DFT results

| Crystal | Case | Theory | Remark | QCC C_Q for In-115 [MHz] | Quadrupolar asymmetry parameter η$_{Q}$ |
|---|---|---|---|---|---|
| amorphous InGaZnO4 (cooled at 3 K/ps) | In atom (bonded to 5 O at 2.03 to 2.22 Å), defect-free, quenched sample 2 | r2SCAN | such values missed their lab check, which had only other elements; a learned potential made the glass | -121 | 0.10 |